DFT results

According to r²SCAN, an extra In atom in amorphous Ta3N5 (charge +3, mean over cells) (remark: a learned potential made the glass) has a Bader atomic charge of In at the migration starting point of 1.69 e, a N↑ − N↓ in the initial state of migration of 0.0 μ_B, a d<sub>NN</sub>(In) in the initial state of migration of 2.16 Å and a network deformation energy of the glass in the initial configuration of the diffusion hop of 2.16 eV.

At the r²SCAN level, In on Nb's site in Nb2N (P-31m) shows a Bader charge on In of 0.27 e, an In site moment, m(In) of 0 μ_B, a defect relaxation volume of 4.1 Å^3, a shortest indium-nitrogen distance of 2.34 Å and a shortest indium-niobium distance of 2.94 Å.

According to r²SCAN, Be on In's site next to Se on P's site in zinc-blende InP (F-43m) (charge 0, atom: In with 3 P at 2.54 to 2.55 Å and 1 Se at 2.71 Å, 2.7 Å from the defect) has a ground-state partial charge on indium from Bader analysis of 0.85 e and a change in In Bader charge relative to the perfect crystal of 0.03 e.

According to r2SCAN on r2SCAN+rVV10 geometries, an In atom (in CH3In; bonded to C, and to 2 Ti of the surface) of the adsorbed product of the step InMe2* → InMe* + Me* (earlier: InMe3 dissociates at its bond to Me) on pristine TiN (100) facet (at a coverage of 0.86/nm²) (remark: the program warned about the relaxation's electronic state; the product may have lower forms) has a Bader effective charge of indium in the ground state of 0.53 e, a final-state partial charge on In from Bader analysis, including the charge of the core hole of 0.62 e and a ΔN<sub>Bader</sub> of the adsorbate (core-hole state minus ground state, overestimates charge transfer) of 0.89.

According to r²SCAN, an added In atom in a-Ti<sub>38</sub>B<sub>25</sub>N<sub>37</sub> (optimized from starting points in the largest free-volume pockets, avg. over sites) (remark: a learned potential made the glass) has an atoms-in-molecules (AIM) charge on In at the saddle of the easiest diffusion jump of 0.50 e, a Bader volume of In at the saddle point of the lowest-barrier hop of 18.8 Å^3, an atomic magnetic moment of In at the saddle of the minimum-barrier hop of 0 μ_B and a nearest-neighbor distance of In at the saddle point of the lowest-barrier hop of 2.23 Å.

At the r²SCAN level, an added In atom in a-HfO<sub>2</sub> (charge state +3, averaged over cells) (remark: a learned potential made the glass) shows a Bader charge of In at the highest-energy point of the migration path of 1.88 e, a net spin moment at the transition state of migration of 0.0 μ_B, a distance between In and the closest neighboring atom in the activated state of migration of 2.01 Å and a strain energy of the glass at the transition state of migration of 5.91 eV.

According to r²SCAN, a single additional In atom in titanium monosilicide (Pnma) (kick-out configuration on an Si site) has a Bader charge on In of -0.54 e, an In site moment, m(In) of 0 μ_B, a defect relaxation volume of 28.4 Å^3, a shortest indium-silicon distance of 2.46 Å and a shortest indium-titanium distance of 2.66 Å.

At the r²SCAN level, an added In atom in a-W<sub>50</sub>Si<sub>20</sub>N<sub>30</sub> (optimized from starting points in the largest free-volume pockets, avg. over sites) (remark: a learned potential made the glass) shows a Bader charge of In at rest of 0.47 e, a V<sub>B</sub>(In), relaxed site of 16.7 Å^3, a local magnetic moment of In in the relaxed position of 0 μ_B and a d<sub>NN</sub> of In at its relaxed site of 2.50 Å.

At the r²SCAN level, the In<sub>Cd</sub>-v<sub>Cd</sub> associate in zinc blende cadmium telluride (F-43m) (charge -1, atom: In with 4 Te at 2.77 to 2.85 Å, part of the defect) shows a ground-state partial charge on indium from Bader analysis of 0.81 e.